When MgSb₂S₄ in Pnma, #62 is calculated with r2SCAN, the V/N is 23.4 A^3/atom.
When Pr3Al3V2O12 in Ia-3d is calculated with r2SCAN (remark: 4f levels left out), the calculated electronic band gap is 0.87 eV.
When TaNbIr in Cmmm is calculated with r2SCAN, the heat of formation is -0.55 eV atom⁻¹.
When YCoAl in Pnma is calculated with r2SCAN, the V/N is 18.4 A^3/atom.
We ran r2SCAN+rVV10 on the (001) surface plane of zinc thiogallate (ZnGa₂S₄) in Pnma, #62 and found that its surface energy σ is 0.27 J/m^2.
We ran r2SCAN+rVV10 on CuScTe (copper scandium telluride) in P4/nmm, #129 and found that its heat of formation is -0.58 eV atom⁻¹.
When SrNiRhGa2 in P4/nmm is calculated with LDA, the V/N is 17.2 A^3/atom.
We ran r2SCAN on KAg2VS4 in I-42m and found that its modulus of rigidity is 11 GPa and its E is 30 GPa.
We ran r2SCAN on lithium hafnate (Li₂HfO₃) in C2/c, #15 and found that its V/N is 9.9 A^3/atom.
We ran r2SCAN on AgTi₃Te₆ (silver titanium telluride) in P3̄1m, #162 and found that its calculated density is 6.13 g/cm3, its formation energy with respect to competing phases is 35 meV per atom, its atomization energy per atom is 3.76 eV atom⁻¹ and its total DOS at the Fermi energy is 0.51 per eV per atom.
When CuInUS₃ (copper indium uranium sulfide) in Cmcm, #63 is calculated with r2SCAN+rVV10, the calculated density is 6.13 g/cm3, the formation energy with respect to competing phases is 71 meV per atom and the atomization energy per atom is 4.75 eV atom⁻¹.
We ran r2SCAN+rVV10 on NaLiSr₂Th₂Cu₅Si₅ in R3m, #160 and found that its heat of formation is -0.46 eV atom⁻¹.